Computed values

Task: estimate the PET-OMat-S+D3(BJ) (machine-learned potential) result for Bi4S5Te (space group C2/m).
Answer: ΔE_f -0.38 eV atom⁻¹

Q: What does DFT-r2SCAN give for ilmenite-type BiNaO3?
A: The ΔE_f is -1.31 eV atom⁻¹.

Task: estimate the DFT-PBEsol result for NiPdSi2 (space group P21, no. 4).
Answer: ΔE_f -0.44 eV atom⁻¹

Task: estimate the PW91 result for wurtzite MgTe (space group P63mc, no. 186).
Answer: ΔE_f -0.91 eV atom⁻¹
As measured, it has a formation enthalpy of -208 kJ/mol (wurtzite (B4), 298 K).

Q: What does PET-OMAD-S (machine-learned potential) give for C6Si5Ta (space group P3m1, no. 156)?
A: The ΔE_f is -0.14 eV atom⁻¹.

Q: What does DFT-PBEsol give for Cs3O4Rb5 (space group Cm, no. 8)?
A: The ΔE_f is -0.99 eV atom⁻¹.

Task: estimate the DFT-PBEsol result for AgCuLi4Sb2 (space group R3m, no. 160) (remark: doubtful: it includes the strain energy of another functional's geometry).
Answer: ΔE_f -0.44 eV atom⁻¹

Task: estimate the PET-OMAD-S (machine-learned potential) result for an atomically thin sheet of Te2Zr (space group P-3m1, no. 164) (1-layer) (remark: doubtful: it includes the strain energy of another functional's geometry).
Answer: ΔE_f -0.86 eV atom⁻¹